Computed values

monoclinic HfO2(-111) with a hydroxylated surface: terminal OH 2.3 nm⁻², bridging OH 2.3 nm⁻², H2O 2.3 nm⁻², reaction O-H* + Ti(OiPr)4 → O-Ti(OiPr)3* + iPrOH (first ligand exchange), in-plane supercell area 1.31 nm²; HSE06-D3(BJ)//r2SCAN+rVV10 (remark: r2SCAN+rVV10 missed its lab check on barriers; a higher saddle may lie on the way); activation energy from the adsorbed state: 0.72 eV; ΔE‡ measured from the infinitely separated reactants: -1.64 eV; barrier for the back reaction of the adsorbed products: 0.25 eV